Calculated properties

Mn2Ca2O7 (space group #2); r²SCAN+U shifted to the HSE06 gap; onset of direct absorption at 1 per μm: 3.14 eV; calculated onset above band gap: 0.05 eV; onset of direct absorption at 10 per μm: 3.49 eV; direct absorption at 589 nm: 0.00 per μm; efficiency of an ideal solar cell 0.5 μm thick by direct absorption: 2.7 %